Simulation summary

Within PBE+D3(BJ), tetragonal Cs2Pb2BrCl5 (I4/mmm) (remark: doubtful: the cell and its end members may not have kept one structure) is found to have an energy of mixing from CsPbBr3 and CsPbCl3 in the Pm-3m structure of 1.770 meV/atom. CsPbBrCl2 (P4/mmm) was studied in LDA (remark: doubtful: it includes the strain energy of another functional's geometry), where its energy of mixing from CsPbBr3 and CsPbCl3 in the Pm-3m structure equals 2.122 meV/atom.